Calculated properties

Compound	System	Theory	Remark	Result
interstitial La atom in a-SiO2 with an OH:Si ratio of 1:6	mean over cells' lowest sites	HSE06 on r2SCAN geometries	not checked against measurements; the glass is a bond-switching model	transition level above valence band (+3/+1) 2.58 eV; transition level above valence band (+1/0) 6.83 eV
zircon-type ZrSiO4	point defect Vac(Si), in its lowest form at each charge	DD-r2SCAN	the same atoms are lower as another defect; a doubtful state; not checked against measurements	transition level above valence band (0/-1) 2.92 eV; pressure coefficient of the transition level's height above the valence band (0/-1) -2 meV/GPa; pressure coefficient of the transition level's depth below the conduction band (0/-1) 29 meV/GPa
Mo_W with an adjacent Se vacancy in freestanding single-layer 2H-WSe2	-	r2SCAN+rVV10	such values missed their lab check	transition level above valence band (0/-1) 1.35 eV; transition level below conduction band (0/-1) 0.35 eV; transition level relative to the vacuum level (0/-1) -4.00 eV
added Sn atom in a-AlN	mean over cells' lowest sites	DFT-r2SCAN	not checked against measurements; a learned potential made the glass	transition level above valence band (+2/+1) 1.03 eV; transition level above valence band (+1/0) 1.42 eV
interstitial O in a non-crystalline In-Ga-Zn mixed oxide (In:Ga:Zn = 10:1:1 by moles of metal)	at a site where it rests at charge 0 as a peroxide ion, with O bonded to In at 2.18 Å, In at 2.26 Å, and O bonded to In at 2.16 Å, In at 2.22 Å	DFT-HSE06	a learned potential made the glass; not checked against measurements, and a related check on crystals missed; one site in one model	transition level above valence band (0/-2) 1.59 eV
P on S's site in free-standing monolayer 1T-ZrS2	-	r2SCAN+rVV10	such values missed their lab check	transition level above valence band (+2/+1) 0.13 eV; transition level below conduction band (+2/+1) 1.41 eV; transition level relative to the vacuum level (+2/+1) -6.67 eV; transition level above valence band (+1/-1) 0.53 eV; transition level below conduction band (+1/-1) 1.00 eV; transition level relative to the vacuum level (+1/-1) -6.27 eV
one Sb interstitial in porous carbon-doped oxide (SiCOH) with a methyl-to-Si ratio of 2/3	mean over cells' lowest sites	DD-PBE0 on r2SCAN geometries	not checked against measurements; the glass is a bond-switching model	transition level above valence band (+2/+1) 3.00 eV; transition level above valence band (+1/0) 5.11 eV; transition level above valence band (0/-1) 7.71 eV
Ge	(N(Ge) + O(i)) complex, in its lowest form at each charge	DFT-HSE06	-	transition level above valence band (0/-1) 0.34 eV; pressure coefficient of the transition level's height above the valence band (0/-1) -7 meV/GPa; pressure coefficient of the transition level's depth below the conduction band (0/-1) 58 meV/GPa